We ran r2SCAN meta-GGA on monoclinic Si2SeS3 (C2) (remark: doubtful: it includes the strain energy of another functional's geometry) and found that its ΔE_mix vs. I-42d SiS2 and I-42d SiSe2 is 5.694 meV atom⁻¹.